Crystal & Symmetry & Case & Functional & Remark & Result & measured \\
\hline
Si4GeCSn2 & Cm, No. 8 & - & r2SCAN & - & unit cell dimension a 14.47 angstrom; unit cell dimension b 3.868 angstrom; lattice parameter c 6.715 angstrom; crystallographic density D_x 4.328 g/cm^3; average nearest-neighbor distance 2.206 angstrom; lattice angle β of the conventional cell 117.5 ° & - \\
CoPt3Ni4Si8 & Cm, No. 8 & uniaxial [001] strain of -1.5%, laterally clamped & SevenNet-0 (machine-learned potential) & - & E(ε) − E(0) 1.998 meV per atom; uniaxial normal stress (compression negative) -3.223 GPa & - \\
body-centered cubic Mo & - & - & LAK & - & bulk modulus 242 GPa & bulk modulus 261.2 GPa (bcc, polycrystal, 293 K) \\
SrCaGaTaO6 & I-4, No. 82 & (001)-plane biaxial strain: +1.2% & r2SCAN & - & perpendicular strain ε_⊥ along the (001) normal -0.932 % & - \\
W6PtAl & Pm-3 & - & PBE & - & unit cell dimension a 5.021 angstrom; crystallographic density D_x 17.38 g/cm^3; average nearest-neighbor distance 2.559 angstrom; shortest W–neighbor distance in the first coordination shell 2.477 angstrom; longest W bond length in the first coordination shell 3.075 angstrom & - \\
GdCuInO4 & I4mm, No. 107 & under 4 GPa & PBEsol & doubtful & density of states within about 0.2 eV of the Fermi energy 0.107 states/eV per atom; spin polarization around the Fermi energy 6.38 % & - \\
P2Se3 & - & two-dimensional crystal, uniaxial strain ε_yy = +2%, y in-plane and ⊥ shortest lattice vector & r2SCAN & - & electron affinity χ 3.58 eV & - \\
NaLaTe2 & R-3m, No. 166 & - & MACE-MPA-0+D3(BJ) (machine-learned potential) & - & lowest zone-centre optic mode frequency (negative when imaginary) 88.84 cm-1 & - \\
MnOsCoNi5 & Pmm2 & - & r2SCAN & - & magnetization M 1.25 μB/atom & - \\
MgNiPBr & Pmm2, No. 25 & - & MACE-MPA-0 (machine-learned potential) & doubtful: it relaxed to a cell whose proportions differ from the given one's by over 8% & E_f -0.46 eV per atom & - \\
rutile-type ZnF2 & - & shear strain of +2.25% between the [001] and [100] directions & revPBE & - & computed VBM–CBM gap 3.67 eV & unstrained ZnF2 (P42/mnm): band gap 7.0 eV \\
CrMn2S3 & C2/m, No. 12 & - & MACE-MPA-0 (machine-learned potential) & - & volume 16.3 Å³ per atom & - \\
ordered W0.5Mo0.5Se1.5Te0.5 & P3m1, No. 156 & - & LDA & - & lowest zone-centre optic mode frequency (negative when imaginary) 31.08 cm-1 & - \\
HfTaS3Se & P3m1 & - & LDA & - & density of states within about 0.2 eV of the Fermi energy 0.376 states/eV per atom & - \\
ordered ScGa0.5Al0.5O3 & P-6m2, No. 187 & -1.2% uniaxial deformation along [11-20] & MACE-MPA-0 (machine-learned potential) & - & volume 10.9 Å³ per atom & - \\
SrHfO3 & Imma, No. 74 & (001)-plane biaxial strain: +1.5% & PBE & - & unit cell dimension a 5.934 angstrom; unit cell dimension b 8.332 angstrom; lattice parameter c 5.796 angstrom; crystallographic density D_x 7.280 g/cm^3; average nearest-neighbor distance 2.194 angstrom; shortest O–neighbor distance in the first coordination shell 2.102 angstrom & unstrained SrHfO3 (perovskite): density 7.74 g/cm³ (from unit-cell volume) \\